Computed values

[PET-OMat-S (machine-learned potential)] sphalerite (ZnS), uniaxial [001] strain of +3%: ΔE vs. the undeformed cell = 3.567 meV atom⁻¹, uniaxial tensile stress (negative in compression) = 1.929 GPa